Simulation summary

Within derived from a search for surface states (r2SCAN), Y2O2(O2) in C2/m (remark: may differ on a face or cut of like energy) is found to have a surface-to-bulk band gap ratio (semilocal DFT) of 87 %.
Within r²SCAN, a ScPtAl5(101) slab in P4/mmm is found to have a γ_surf of 1.40 J/m^2.
Ga4SnSb2Te in I-42m was studied in r2SCAN+rVV10, where its elongation ratio of the Wulff shape equals 1.03, its flatness of the equilibrium crystal habit equals 1, its percentage of total facet area from the dominant form in the equilibrium morphology equals 34 %, its area-weighted mean surface energy from the Wulff construction equals 0.69 J/m^2, its energy of formation of a 5 nm nanocrystal equals -0.030 eV atom⁻¹ and its sphericity Ψ of the equilibrium particle shape equals 0.96.
The (111) surface of β-ZrSi in Cmcm was studied in r²SCAN (remark: on (111), next to Si and Zr), where its dissociation barrier of adsorbed H2 (r2SCAN) equals 0.56 eV, its r2SCAN activation energy for H2 dissociation from the gas phase equals 0.21 eV, its dissociative chemisorption energy of H2 with fragments on neighbouring sites at the r²SCAN level equals -0.41 eV and its transition-state energy ETS for dissociative adsorption of H2 (r²SCAN) equals 0.21 eV.